Simulation summary

We ran PBEsol on orthorhombic WMoGeSi3(010) (No. 38) (film thickness 4.6 Å) and found that its work function φ is 4.4 eV.
We ran LDA on the (001) surface of beta-TaNO (P21/c) (10.3 Å film) and found that its ionisation energy is 7.3 eV.
When fluorite-type Al2Cu(110) (film thickness 12.2 Å) is calculated with PBEsol+D3, the work function φ is 4.5 eV.
We ran RPBE on a neutral Hf self-interstitial (Hf_{i}) in orthorhombic Hf3ZrO8 (No. 38) (24-atom supercell, elemental reference states) (remark: doubtful: it includes the strain energy of another functional's geometry) and found that its defect formation energy is 5.4 eV.
We ran PBEsol on hexagonal RuPt(11-20) (No. 187) (film thickness 5.5 Å) and found that its density of states within about 0.2 eV of the Fermi energy is 1.658 states/eV per atom.
When monoclinic IrCoGeSi(100) (No. 4) (film thickness 13.8 Å) is calculated with MACE-MPA-0 (machine-learned potential), the γ_surf is 1.4 J/m2.
When WReS3Te (P21/m) is calculated with r²SCAN, the calculated band gap is 0.0 eV.
We ran LDA on rock salt InN(001) (film thickness 4.7 Å) (remark: doubtful) and found that its work function φ is 4.5 eV.
We ran r²SCAN on a neutral Al antisite on the Ga site (Al_{Ga}) in trigonal GaAlBAs3 (No. 156) (24-atom simulation cell) and found that its mean outward displacement of first-shell atoms from the defect site is 0.002 Å and its largest atomic shift in the host crystal is 0.005 Å.
We ran LAK on tetragonal ZrO2(100) (film thickness 9.1 Å) and found that its ionisation energy is 5.4 eV.
We ran r²SCAN on zinc blende SnC and found that its calculated band gap is 1.0 eV.
We ran r²SCAN on orthorhombic PtGe(100) (film thickness 11.6 Å) and found that its work function φ is 4.9 eV.
We ran PBEsol on CrFe2 (Fmmm) (remark: not the ground state) and found that its magnetic moment per atom is 1.2 μ_B/atom.
When rhombohedral TaNb5Fe7 (No. 160) is calculated with SevenNet-l3i5 (machine-learned potential), the bulk modulus is 192 GPa.
When tetragonal MgHg2Te3(100) (No. 119) (film thickness 6.9 Å) is calculated with r²SCAN, the calculated band gap is 1.3 eV.
We ran SevenNet-l3i5 (machine-learned potential) on Zn2SnGeO6 (R3) and found that its formation energy is -1.5 eV atom⁻¹.
When a sheet of Bi2Sb2Te3Se3 is calculated with LAK, the ionisation energy is 5.4 eV.
When B-site Sn (Sn_{B}) in cristobalite-type BPO4 (sublattice concentration 1/8) is calculated with r²SCAN, the total spin magnetic moment of the cell is 1 μB and the highest spin magnetic moment among all atomic sites is 0.336 μB.
When monoclinic Cu2InAlO4 (No. 12) is calculated with PBEsol, the shortest interatomic contact is 1.837 Å.
We ran PBEsol on rutile WO2(100) (film thickness 9.9 Å) and found that its density of states within about 0.2 eV of the Fermi energy is 0.377 states/eV per atom.
In the lab, Si3N4 (phase not stated) shows a mean surface energy of 1.8 J/m² (powder, clean, not oxidised). When beta-Si3N4(0001) (film thickness 4.4 Å) is calculated with PBEsol, the γ_surf is 3.1 J/m2.
When orthorhombic BAl2P2As(100) (No. 44) (film thickness 9.2 Å) is calculated with PBE, the E_vac − E_CBM is 4.5 eV.
We ran MACE-MPA-0 (machine-learned potential) on a neutral vacant Mo site (Va_{Mo}) in hexagonal MoVTe4 (No. 187) (24-atom supercell, elemental reference states) (remark: doubtful: it includes the strain energy of another functional's geometry) and found that its defect formation energy is 2.0 eV.
When trigonal Nb2C(10-10) (No. 164) (film thickness 13.6 Å) is calculated with PBE, the average nearest-neighbour interatomic distance is 2.165 Å, the slab thickness d between the centres of the outermost atoms is 12.17 Å and the shortest interatomic contact is 2.100 Å.